Computed values

Within HSE12+SOC, a (11-20) film of LaYO2 (about 13 Å thick (on the ordered crystal's own axes), with Lu for the outermost La) is found to have a work function of 2.36 eV.
A (010) slab of MnP-type WP (space group Pnma) (6.5 Å film) was studied in PBEsol, where its work function equals 4.58 eV.
Within PBEsol, a (010) slab of CrV11 (space group Cmmm) (18.8 Å film) is found to have a work function of 4.89 eV.
Within PBEsol, a (010) slab of Cr5V (space group Cmmm) (12.0 Å film) is found to have a work function of 4.89 eV.
Within vdW-DF2, a (110) slab of ZnSrBa2 (about 8 Å thick, with Rb for the outermost Ba) is found to have a work function of 2.58 eV.
Within HSE06, a (10-10) slab of Ga3RhY2 (space group P63/mmc) (9.4 Å film) is found to have a work function of 3.10 eV.
Within LDA, a (110) slab of Y2MgSe3 (space group I4/mmm) (11.2 Å film) is found to have a work function of 3.22 eV.
Within LDA, a (0001) film of Co2Si3 (about 9 Å thick, with Al for the outermost Si) is found to have a work function of 4.08 eV.
A (110) slab of InLa2Ge (space group Amm2) (9.4 Å film) was studied in LDA, where its work function equals 3.49 eV.
A (11-20) slab of GaTi4C2S (space group P-6m2) (7.8 Å film) was studied in SOGGA, where its work function equals 3.36 eV.
A (110) slab of ZnMn2Zr3 (space group P4/mmm) (4.5 Å film) was studied in r²SCAN+SOC, where its work function equals 3.97 eV.
A (110) slab of Pd3NbZr4 (space group P4/mmm) (9.6 Å film) was studied in HSE06, where its work function equals 3.95 eV.
Within PBEsol, a (110) slab of Bi4CuAu5 (about 12 Å thick, with P for the outermost Bi) is found to have a work function of 4.71 eV.
A (100) slab of Sn2Pb2SeTe3 (space group C2/m) (7.3 Å film) was studied in HSE06 (remark: doubtful), where its work function equals 4.75 eV.
A (11-20) slab of SnZnNb4C2 (space group P-6m2) (7.9 Å film) was studied in N12, where its work function equals 3.41 eV.
Within PBEsol, a (010) slab of Ni2Pt (about 11 Å thick, with Fe for the outermost Ni) is found to have a work function of 5.21 eV.
Within r²SCAN+rVV10, a Hg_In center (4-fold site) in a sheet of In2ZnS4 (1 in 8) (remark: doubtful) is found to have a work function of 5.87 eV.
Within LDA, V substituting for Sn in a sheet of TiSn2S6 (25% V) is found to have a work function of 6.21 eV.
Within PBEsol, a (100) slab of Cu2Y2O5 (space group C2/m) (11.5 Å film) is found to have a work function of 4.98 eV.
A (110) film of Ti3Fe2Pd (about 8 Å thick (on the ordered crystal's own axes), with Ru for the outermost Fe) was studied in r2SCAN, where its work function equals 4.52 eV.
Within vdW-DF2, a (100) slab of InPt2Mg (about 8 Å thick ({110} on the underlying tetragonal axes), with Cd for the outermost In) is found to have a work function of 4.12 eV.
Within r²SCAN+SOC, a (110) slab of AuMgCa2 (space group P4/mmm) (5.1 Å film) is found to have a work function of 2.71 eV.
A (11-20) slab of Pt3Co (space group R-3m) (13.6 Å film) was studied in r2SCAN, where its work function equals 4.95 eV.
Within SOGGA, a (0001) slab of Sn4CuPd2 (space group R-3m) (9.0 Å film) is found to have a work function of 4.06 eV.
The (110) surface of V2NiCu (space group P4/mmm) (3.5 Å film) was studied in LDA, where its work function equals 4.46 eV.
Within r2SCAN, a (100) slab of Ir2Ti2Y (space group I4/mmm) (4.2 Å film) is found to have a work function of 3.83 eV.
Within r²SCAN+SOC, a (11-20) slab of InHf2N (space group R3m) (8.0 Å film) is found to have a work function of 3.49 eV.
Within r2SCAN, a (100) slab of InCu2Rh (space group I-4m2) (7.8 Å film) is found to have a work function of 4.44 eV.
Within HSE06, a (10-10) slab of ZnNi3Sc2 (space group P63/mmc) (4.3 Å film) is found to have a work function of 3.42 eV.
Within r²SCAN+rVV10, a (110) slab of AlCoRuTi (space group F-43m) (10.4 Å film) is found to have a work function of 4.57 eV.
Within r2SCAN, a (110) slab of RhNb (space group Pmma) (5.1 Å film) is found to have a work function of 4.07 eV.
Within r2SCAN, a (110) slab of Zn2RuHf3 (space group P4/mmm) (4.6 Å film) is found to have a work function of 4.20 eV.